According to PBE0-D3(BJ)//ωB97X-D3(BJ), the gas-phase ion-pair formation e⁻ + Hf(MeCp)(NMe2)3 → Hf(MeCp)(NMe2)2⁺ + NMe2⁻ + e⁻ (remark: not checked against measurements) has a minimum energy thermochemically required for the reaction at 0 K of 8.49 eV.

According to r2SCAN-D4//ωB97X-D3(BJ), the gas-phase ion-pair formation e⁻ + MoO(Me-amd)2 → MoO(Me-amd)⁺ + Me-amd⁻ + e⁻ (Me-amd: N,N'-dimethylacetamidinato) (remark: not checked against measurements) has a minimum energy thermochemically required for the reaction at 0 K of 9.26 eV.

According to ωB97M-V//ωB97X-D3(BJ), the gas-phase ion-pair formation e⁻ + Mg(OH)(OiPr) → Mg(OiPr)⁺ (rearranged) + OH⁻ + e⁻ (remark: not checked against measurements) has a minimum energy thermochemically required for the reaction at 0 K of 9.98 eV.

According to ωB97M-V//ωB97X-D3(BJ), the gas-phase dissociative electron attachment e⁻ + CrOF3 → CrOF2⁻ + F (remark: not checked against measurements; unsure, as CCSD(T) disagrees; the double hybrid and the other functionals disagree) has a minimum energy thermochemically required for the reaction at 0 K of 0.95 eV.

At the r2SCAN-D4//ωB97X-D3(BJ) level, the gas-phase dissociative electron attachment e⁻ + RuCp(SiH3)(CO) → RuCp(CO)⁻ + SiH3 (remark: not checked against measurements) shows a minimum energy thermochemically required for the reaction at 0 K of 2.06 eV.

According to PBE0-D3(BJ)//ωB97X-D3(BJ), the gas-phase dissociative electron attachment e⁻ + BCl3(SMe2) → BCl2(SMe2)⁻ (as loosely held pieces) + Cl (remark: not checked against measurements) has a minimum energy thermochemically required for the reaction at 0 K of 3.78 eV.

According to r2SCAN-D4//ωB97X-D3(BJ), dissociative electron attachment to gas-phase SnHBr yielding H⁻ and SnBr (remark: not checked against measurements) has a minimum energy thermochemically required for the reaction at 0 K of 1.76 eV.

At the ωB97M-V//ωB97X-D3(BJ) level, the W⁻ + PF₃ channel in DEA to W(PF₃) in the gas phase (remark: not checked against measurements; includes a large, rough spin-orbit shift; a ground state's spin is unsure) shows a minimum energy thermochemically required for the reaction at 0 K of -0.27 eV.